Crystal  Space group  Case  Functional  Remark  E_surf [J/m2]  measured
HfZrN  Cmmm  (010) surface, 7.7 Å film  DFT (PBE)  -  2.08  -
NiAs-type chromium antimonide  P6_3/mmc  (10-10)-oriented surface, 3.4 Å slab  SevenNet-l3i5 (machine-learned potential)  -  0.85  -
CsCl (cesium chloride)  Pm-3m  (110)-oriented surface, 16.8 Å slab  DFT-LDA  -  0.24  -
Ru  Fm-3m  (111) surface, 6.6 Å film  DFT (PBEsol)  doubtful: it includes the strain energy of another functional's geometry  2.69  -
rock-salt cadmium oxide  -  (110)-oriented surface, 11.7 Å slab  PBE+D3  -  1.48  CdO (Fm-3m): mean surface energy = 0.5 J/m² (rough surface enthalpy from heat of dissolution of powder, heat of solution calorimetry)
Ga2AlNP2  P3m1  (11-20)-oriented surface, 3.6 Å slab  PBE+D3(BJ)  doubtful: it includes the strain energy of another functional's geometry  0.72  -
CuS2 (copper disulfide)  Pa-3  (001)-oriented surface, 11.4 Å slab  PET-OMAD-S (machine-learned potential)  -  0.27  -
hexagonal Pd2As  -  (10-10)-oriented surface, 11.6 Å slab  DFT (PBEsol)  -  1.01  -
wurtzite indium arsenide  -  (10-10)-oriented surface, 11.2 Å slab  DFT (PBEsol)  -  0.47  InAs (F-43m): surface energy = 0.43 J/m² (single crystal, (110) face, indentation)
ordered Cd0.5Hg0.5S0.5Se0.5  R3m  (11-20)-oriented surface, 8.5 Å slab  Stillinger-Weber (force field)  -  0.72  -
ordered In0.5Ga0.5Bi  P-4m2  (001)-oriented surface, 19.0 Å slab  DFT (PBEsol)  doubtful: it includes the strain energy of another functional's geometry  0.32  -
delafossite PdCoO2  R-3m  (11-20)-oriented surface, 4.2 Å slab  DFT-LDA  -  2.05  -